Calculated properties

Q: What does r²SCAN shifted to the HSE06 gap give for Yb(IO3)3 (P2_1/c)?
A: The refractive index at long wavelengths is 1.85, the electronic permittivity is 3.41, the refractive index at 589 nm is 1.87, the birefringence at long wavelengths is 0.080, the birefringence at 589 nm is 0.085 and the Abbe number is 50.

Q: What does r²SCAN shifted to the HSE06 gap give for K4OsO4 (C2/m)?
A: The calculated onset above band gap is 0.10 eV, the onset of direct absorption at 10 per μm is 4.42 eV, the direct absorption at 589 nm is 0.00 per μm and the efficiency of an ideal solar cell 0.5 μm thick by direct absorption is 4.9 %.

Task: estimate the DFT (r2SCAN) result for CaMgAu2Al (I-4m2).
Answer: formation energy -0.7 eV per atom

Q: What does r²SCAN+rVV10 give for ordered Cs1.5Rb0.5MgCl4 (P-3m1)?
A: The electron density of states mass is 0.44 m_e, the effective density of conduction states at 300 K is 7.3e+18 per cm³, the distance to the next conduction band is 1.33 eV, the hole density of states mass is 23 m_e, the effective density of valence states at 300 K is 2.8e+21 per cm³ and the distance to the next valence band is 0.00 eV.

Task: estimate the r²SCAN+U shifted to the HSE06 gap result for Mn(PO4)F (P-1).
Answer: refractive index at 589 nm (at 48° from a) 2.24, refractive index at 589 nm (at 33° from b) 2.44 and refractive index at 589 nm (at 16° from c) 2.77

Q: What does DFT (r2SCAN) give for La2Au4Zn3In (P-4m2)?
A: The permittivity at 633 nm (ε1) is -10 and the permittivity at 633 nm (ε2) is 13.

Task: estimate the hybrid DFT (HSE06) result for Rb3Pm3ZrS8 (R-3m) (remark: 4f levels left out).
Answer: calculated band gap 2.7 eV

Q: What does DFT (r2SCAN) give for EuAuCd (Pnma)?
A: The magnetic moment is 0.0 μB per atom.

Task: estimate the DFT (r2SCAN) result for Y2Ti3Ge4 (P2_1/c).
Answer: volume 19 Å³ per atom

Task: estimate the DFT (r2SCAN) result for Ba2SrV2O8 (R-3m).
Answer: electron effective mass 2.50 electron masses

Task: estimate the r²SCAN+rVV10 result for Rb2ZnBr4 (P2_1/c).
Answer: electrons per atom (filled shells, Rb 4p) 6.0, band centre from the valence band top (filled shells, Rb 4p) -9.18 eV, electrons per atom (filled shells, Zn 3d) 10, band centre from the valence band top (filled shells, Zn 3d) -5.29 eV, electrons per atom (filled shells, Br 4p) 5.7 and band centre from the valence band top (filled shells, Br 4p) -1.10 eV

Q: What does DFT (r2SCAN) give for Rb3HSe2O8 (C2/c)?
A: The shear modulus is 11.7 GPa, the Young's modulus is 30.2 GPa, the Poisson ratio is 0.29, the density is 3.75 g/cm³, the hydrostatic bulk modulus is 23.6 GPa and the universal anisotropy index is 0.73.

Task: estimate the DFT (r2SCAN) result for Mg2In2Sn (C2/c).
Answer: resistivity times mean free path along worst axis 13.7 ×10⁻¹⁶ Ω m²

Task: estimate the DFT (r2SCAN) result for Rh5Zn4In (P4/mmm).
Answer: states at the Fermi level 0.41 per eV per atom

Task: estimate the r²SCAN+U result for SrV(AsO4)2 (C2/m).
Answer: elastic constant (C44) 57.0 GPa, elastic constant (C55) 44.4 GPa, elastic constant (C66) 46.7 GPa, elastic constant (C15) -20.6 GPa, elastic constant (C25) -16.0 GPa and elastic constant (C35) -10.5 GPa

Q: What does DFT (r2SCAN) give for Ag2RuF6 (P4/mnc)?
A: The distance to the next valence band of its spin is 0.57 eV.

Q: What does DFT (r2SCAN) give for Co7Ir (Fm-3m)?
A: The mean Bader charge (Co) is 0.13 e and the mean Bader charge (Ir) is -0.90 e.

Q: What does DFT (r2SCAN) give for IrSnBi (F-43m)?
A: The interband ε2 (3 eV) is 9.3 and the interband ε2 (5 eV) is 14.

Q: What does DFT (r2SCAN) give for La2Pt6Si (P-3m1)?
A: The states at the Fermi level is 0.36 per eV per atom.

Task: estimate the DFT (r2SCAN) result for CsNaRuF6 (P312).
Answer: electron density of states mass 25 m_e, effective density of conduction states at 300 K 3.2e+21 per cm³, distance to the next conduction band of its spin 0.00 eV, distance to the conduction bottom of the other spin 1.84 eV, hole density of states mass 21 m_e and effective density of valence states at 300 K 2.4e+21 per cm³

Q: What does hybrid DFT (HSE06) give for K4P2S6·4H2O (P2_1/c)?
A: The calculated least direct gap is 4.08 eV and the calculated band gap with spin-orbit coupling is 4.04 eV.

Task: estimate the DFT (r2SCAN) result for Ta2Pd3Pt2 (C2/m).
Answer: interband ε2 (0.5 eV) 33, interband ε2 (0.75 eV) 24, interband ε2 (1 eV) 22, interband ε2 (1.25 eV) 22, interband ε2 (1.5 eV) 23 and interband ε2 (2 eV) 24

Task: estimate the DFT (r2SCAN) result for La2Cu2O2TeS (P4mm).
Answer: quadrupole coupling size (S) 6.06 MHz and highest NQR line (S) 3.03 MHz

Task: estimate the DFT (r2SCAN) result for Sr2PtIn (Amm2).
Answer: permittivity at 633 nm (ε1) -4.3 and permittivity at 633 nm (ε2) 8.3

Q: What does DFT (r2SCAN) give for Sr2Ti3O8 (C2/m)?
A: The gap slope with pressure is 10.4 meV/GPa, the calculated gap slope with log volume is -1.36 eV, the calculated least direct gap slope with log volume is -1.49 eV and the hydrostatic bulk modulus is 130 GPa.

Q: What does hybrid DFT (HSE06) give for Ca3SnSi2O9 (P21/c)?
A: The calculated band gap is 5.5 eV.

Q: What does DFT (r2SCAN) give for Ba2Ag3Sn6 (P-62m)?
A: The permittivity at 633 nm (ε1) is -5.8 and the permittivity at 633 nm (ε2) is 25.

Q: What does DFT (r2SCAN) give for Sc6Fe2Al (Immm)?
A: The magnetisation is 0.14 T and the spin polarisation at Fermi level is -9 %.

Q: What does r²SCAN+rVV10 give for C10H12O3 (P21)?
A: The hole mass (along b) is 4.5 m_e and the hole mass (at 20° from [10−1]) is 34 m_e.

Q: What does DFT (r2SCAN) give for La2MgRu2 (C2/c)?
A: The field gradient Vzz (La) is 19.0 ×10²¹ V/m², the field gradient's asymmetry (La) is 0.17, the quadrupole coupling size (La) is 94.6 MHz, the highest NQR line (La) is 20.2 MHz, the field gradient Vzz (Mg) is -2.11 ×10²¹ V/m² and the field gradient's asymmetry (Mg) is 0.88.

Task: estimate the DFT (r2SCAN) result for La2RuAuC (P4/mmm).
Answer: width of hyperbolic range 0.00 eV and mean interband ε2 from 800 to 2500 nm 20

Task: estimate the DFT (r2SCAN) result for Zr3FeZn2 (P4/mmm).
Answer: states at the Fermi level 0.58 per eV per atom